Simulation summary

derived from AMSET without the carriers' screening of phonons (r²SCAN's bands fitted to HSE06's, with spin-orbit coupling), and from the phonons' Boltzmann equation (r²SCAN) run on hexagonal BMg₂N₃Zn (P6₃/mmc) finished: peak figure of merit with electrons at 900 K for the lattice scaled from 300 K = 0.0338
derived from AMSET without the carriers' screening of phonons (r²SCAN's bands fitted to HSE06's, with spin-orbit coupling), and from the phonons' Boltzmann equation (r²SCAN) run on chalcopyrite AlCuS₂ (I-42d) finished: peak figure of merit with electrons at 900 K for the lattice scaled from 300 K = 0.776
derived from AMSET without the carriers' screening of phonons (r²SCAN's bands fitted to HSE06's, with spin-orbit coupling), and from the phonons' Boltzmann equation (r²SCAN) run on orthorhombic ordered Mg₀.₄Cd₀.₂Zn₀.₄Se (Imm2) finished: peak figure of merit with electrons at 900 K for the lattice scaled from 300 K = 0.175
derived from AMSET without the carriers' screening of phonons (r²SCAN's bands fitted to HSE06's, with spin-orbit coupling), and from the phonons' Boltzmann equation (r²SCAN) run on cubic La₂O₄Sr (Fd-3m) finished: peak figure of merit with electrons at 900 K for the lattice scaled from 300 K = 0.1206
derived from AMSET without the carriers' screening of phonons (r²SCAN's bands fitted to HSE06's, with spin-orbit coupling), and from the phonons' Boltzmann equation (r²SCAN) run on ScNbO2(SeO3)2 (P21/c) finished: peak figure of merit with electrons at 900 K for the lattice scaled from 300 K = 0.0216
derived from AMSET without the carriers' screening of phonons (r²SCAN's bands fitted to HSE06's, with spin-orbit coupling), and from the phonons' Boltzmann equation (r²SCAN) run on wolframite-type MgO₄W finished: peak figure of merit with electrons at 900 K for the lattice scaled from 300 K = 0.057
derived from AMSET without the carriers' screening of phonons (r²SCAN's bands fitted to HSE06's, with spin-orbit coupling), and from the phonons' Boltzmann equation (r²SCAN) run on monoclinic Mg₃SSe₂ (Cc) finished: peak figure of merit with electrons at 900 K for the lattice scaled from 300 K = 0.091
derived from AMSET without the carriers' screening of phonons (r²SCAN's bands fitted to HSE06's, with spin-orbit coupling), and from the phonons' Boltzmann equation (r²SCAN) run on rhombohedral As₂Ba₃O₈ (R-3m) finished: peak figure of merit with electrons at 900 K for the lattice scaled from 300 K = 0.193
derived from AMSET without the carriers' screening of phonons (r²SCAN's bands fitted to HSE06's, with spin-orbit coupling), and from the phonons' Boltzmann equation (r²SCAN+rVV10) run on tetragonal HgK₂Se₄Sn (I-42m) finished: peak figure of merit with electrons at 900 K for the lattice scaled from 300 K = 1.547
derived from AMSET without the carriers' screening of phonons (r²SCAN's bands fitted to HSE06's, with spin-orbit coupling), and from the phonons' Boltzmann equation (r²SCAN) run on monoclinic O₄SnZr (P2/c), temperature: 300 finished: peak figure of merit with electrons at 900 K for the lattice scaled from 300 K = 0.115
derived from AMSET without the carriers' screening of phonons (r²SCAN's bands fitted to HSE06's, with spin-orbit coupling), and from the phonons' Boltzmann equation (r²SCAN) run on monoclinic BiLaO₄ (C2/c) finished: peak figure of merit with electrons at 900 K for the lattice scaled from 300 K = 0.119
derived from AMSET without the carriers' screening of phonons (r²SCAN's bands fitted to HSE06's, with spin-orbit coupling), and from the phonons' Boltzmann equation (r²SCAN) run on tetragonal CuIn₂LiSe₄ (I-4) finished: peak figure of merit with electrons at 900 K for the lattice scaled from 300 K = 0.298